Computed values

* α-cristobalite SiO2(101) surface with 4.9 single silanol groups per nm², band of the Si-O stretch of OH bonded to Si (mixed with the motion of the slab's own bonds; the higher in wavenumber of 2 such; one mode per cell) at the reacting site after the step O-H* + Mo(NtBu)2(NMe2)2 → O-Mo(NtBu)2(NMe2)* + HNMe2, computational cell 1.6 nm² in area: DFT (PBEsol) (remark: the product may have lower forms) mean bond length ⟨r⟩ of the stretching bonds 1.626 angstrom
* otherwise hydrogen-terminated Si(111) surface, band of the symmetric Si-Cl stretch of Cl bonded to Si (mixed with the Si-Si stretch of SiH bonded to two Cl and Si; one mode per cell) at the reacting site after the step SiH2Cl2(g) → SiHCl2* + H* (at two neighbouring top atoms (bare Si and bare Si)), computational cell 1.2 nm² in area: rev-vdW-DF2 (remark: the product may have lower forms) mean bond length ⟨r⟩ of the stretching bonds 2.072 angstrom
* adsorbate-free monoclinic HfO2(-111), band of the Hf-Cl stretch of Cl bonded to Hf (one mode per cell) at the reacting site after the step HfCl4 → HfCl3* + Cl*, computational cell 1.3 nm² in area: rev-vdW-DF2 (remark: the product may have lower forms) mean bond length ⟨r⟩ of the stretching bonds 2.318 angstrom
* β-Si3N4(0001) surface terminated with 6.0 NH2 and 6.0 NH per nm², band of the symmetric N-C stretch of CH3 bonded to N (mixed with the rock of CH3 bonded to N; one mode per cell) at the reacting site after the step N-H* + SiMe3(NMe2) → N-SiMe2(NMe2)* + CH4, computational cell 1.5 nm² in area: r2SCAN+rVV10 (remark: the product may have lower forms) mean bond length ⟨r⟩ of the stretching bonds 1.453 angstrom, axial component of the bond's Cartesian interatomic force constant 20.5 eV/Å², assigned motion's contribution to the vibrational band 42 %